Calculated properties

## VCr3Ru4 (Im-3m)
RPA@PBEsol results
remark: doubtful: it includes the strain energy of another functional's geometry
energy of formation: 0.01 eV per atom

## FeAlSi (I4mm), Fe(Si)[0], 27-site supercell, all Δμ = 0 relative to the elemental phases
r2SCAN results
defect formation energy: 0.11 eV